DFT results

[r2SCAN+rVV10] tetragonal (P42/nmc) Hf0.5Zr0.5O2 with Sc on 3.12% of the cation sites and F on 1.56% of the anion sites, stress-free, one quasi-random Zr16Hf15ScO63F cell (remark: not checked against measurements): shortest edge of the pseudocubic cell = 5.066 Å, middle edge of the pseudocubic cell = 5.066 Å, longest edge of the pseudocubic cell = 5.188 Å
[DFT (LDA)] Hf0.5Zr0.5O2 (Pca2₁) doped with Ti at 12.5% of the cation sublattice, film constrained in plane to the (001) net of the polar phase, biaxially strained by 0%, own lowest-energy orientation, alloy modeled by one Hf14Zr14Ti4O64 SQS (remark: not checked against measurements): shortest edge of the pseudocubic cell = 4.953 Å, middle edge of the pseudocubic cell = 4.983 Å, longest edge of the pseudocubic cell = 5.171 Å
[DFT (r2SCAN)] antipolar orthorhombic (Pbca) Hf0.5Zr0.5O2 doped with 6.25 cat.% Eu, charge-compensated by oxygen vacancies on 1.56% of the O sites, zero stress, one Hf15Zr15Eu2O63 special quasirandom structure (SQS) (remark: not checked against measurements): shortest edge of the pseudocubic cell = 5.048 Å, middle edge of the pseudocubic cell = 5.114 Å, longest edge of the pseudocubic cell = 5.269 Å
[r2SCAN+rVV10] antipolar Pbca-Hf0.5Zr0.5O2 with 12.5% of the host cations replaced by cerium, film constrained in plane to the (111) net of the polar phase, biaxially strained by -2%, own lowest-energy orientation, alloy modeled by one Hf14Zr14Ce4O64 SQS (remark: not checked against measurements): shortest edge of the pseudocubic cell = 5.046 Å, middle edge of the pseudocubic cell = 5.094 Å, longest edge of the pseudocubic cell = 5.235 Å
[DFT (LDA)] antipolar orthorhombic (Pbca) ZrO2 doped with 6.25 cat.% In, charge-compensated by oxygen vacancies on 1.56% of the O sites, film constrained in plane to the (111) net of the polar phase, biaxially strained by 0%, own lowest-energy orientation, alloy modeled by one Zr30In2O63 SQS (remark: not checked against measurements): shortest edge of the pseudocubic cell = 4.999 Å, middle edge of the pseudocubic cell = 5.060 Å, longest edge of the pseudocubic cell = 5.208 Å
[DFT (PBEsol)] ZrO2 in the antipolar orthorhombic phase, space group Pbca (No. 61), on a (101) polar-phase template at +3% epitaxial strain, each phase in its own minimum-energy orientation (remark: not checked against measurements): shortest edge of the pseudocubic cell = 5.113 Å, middle edge of the pseudocubic cell = 5.156 Å, longest edge of the pseudocubic cell = 5.202 Å
[DFT (LDA)] antipolar orthorhombic (Pbca) HfO2 doped with 6.25 cat.% Ca, charge-compensated by oxygen vacancies on 3.12% of the O sites, film constrained in plane to the (111) net of the polar phase, biaxially strained by 0%, own lowest-energy orientation, alloy modeled by one Hf30Ca2O62 SQS (remark: not checked against measurements): shortest edge of the pseudocubic cell = 4.958 Å, middle edge of the pseudocubic cell = 5.042 Å, longest edge of the pseudocubic cell = 5.194 Å
[r2SCAN+rVV10] vacancy-containing Hf0.5Zr0.5O2, antipolar o-phase (Pbca), 3.12% of O lattice sites unoccupied without compensation, film constrained in plane to the (001) net of the polar phase, biaxially strained by -2%, own lowest-energy orientation, alloy modeled by one Hf16Zr16O62 SQS (remark: not checked against measurements): shortest edge of the pseudocubic cell = 4.940 Å, middle edge of the pseudocubic cell = 5.142 Å, longest edge of the pseudocubic cell = 5.239 Å
[DFT (r2SCAN)] polar orthorhombic (Pca21) HfO2 with Ti on 12.5% of the cation sites, clamped to the polar phase's (111) plane at 0% biaxial strain, in its own lowest orientation, one quasi-random Hf28Ti4O64 cell (remark: not checked against measurements): shortest edge of the pseudocubic cell = 4.983 Å, middle edge of the pseudocubic cell = 5.033 Å, longest edge of the pseudocubic cell = 5.244 Å
[DFT (LDA)] antipolar orthorhombic (Pbca) HfO2 with S on 6.25% of the anion sites, fully relaxed Hf32O60S4 supercell (remark: not checked against measurements): shortest edge of the pseudocubic cell = 4.993 Å, middle edge of the pseudocubic cell = 5.050 Å, longest edge of the pseudocubic cell = 5.256 Å
[DFT (r2SCAN)] antipolar Pbca-HfO2 with 6.25% of the host cations replaced by tin, film constrained in plane to the (001) net of the polar phase, biaxially strained by +2%, own lowest-energy orientation, alloy modeled by one Hf30Sn2O64 SQS (remark: not checked against measurements): shortest edge of the pseudocubic cell = 4.928 Å, middle edge of the pseudocubic cell = 5.128 Å, longest edge of the pseudocubic cell = 5.360 Å
[r2SCAN+rVV10] antipolar orthorhombic (Pbca) Hf0.5Zr0.5O2 with Al on 6.25% of the cation sites and Ta on 6.25% of the cation sites, clamped to the polar phase's (001) plane at -2% biaxial strain, in its own lowest orientation, one quasi-random Hf14Zr14Al2Ta2O64 cell (remark: not checked against measurements): shortest edge of the pseudocubic cell = 4.898 Å, middle edge of the pseudocubic cell = 5.147 Å, longest edge of the pseudocubic cell = 5.207 Å
[DFT (PBEsol)] antipolar orthorhombic (Pbca) Hf0.5Zr0.5O2 doped with 3.12 cat.% Sr, charge-compensated by oxygen vacancies on 1.56% of the O sites, film constrained in plane to the (001) net of the polar phase, biaxially strained by +2%, own lowest-energy orientation, alloy modeled by one Zr16Hf15SrO63 SQS (remark: not checked against measurements): shortest edge of the pseudocubic cell = 4.945 Å, middle edge of the pseudocubic cell = 5.141 Å, longest edge of the pseudocubic cell = 5.358 Å
[DFT (r2SCAN)] antipolar Pbca polymorph of Hf0.5Zr0.5O2 co-substituted with lanthanum (6.25% of metal sites) and gadolinium (6.25% of metal sites) and compensated by oxygen vacancies (3.12% of oxygen sites), zero stress, one Hf14Zr14La2Gd2O62 special quasirandom structure (SQS) (remark: not checked against measurements): shortest edge of the pseudocubic cell = 5.097 Å, middle edge of the pseudocubic cell = 5.165 Å, longest edge of the pseudocubic cell = 5.294 Å
[r2SCAN+rVV10] HfO2 in the antipolar orthorhombic phase, space group Pbca (No. 61), on a (101) polar-phase template at +3% epitaxial strain, each phase in its own minimum-energy orientation (remark: not checked against measurements): shortest edge of the pseudocubic cell = 5.087 Å, middle edge of the pseudocubic cell = 5.135 Å, longest edge of the pseudocubic cell = 5.169 Å
[r2SCAN+rVV10] t-phase HfO2 (P42/nmc) with 6.25% Ba (cation-site basis) and 3.12% compensating O vacancies (O-site basis), film constrained in plane to the (111) net of the polar phase, biaxially strained by 0%, own lowest-energy orientation, alloy modeled by one Hf30Ba2O62 SQS (remark: not checked against measurements; the tetragonal cell is distorted, and is tetragonal only on average): shortest edge of the pseudocubic cell = 5.084 Å, middle edge of the pseudocubic cell = 5.154 Å, longest edge of the pseudocubic cell = 5.181 Å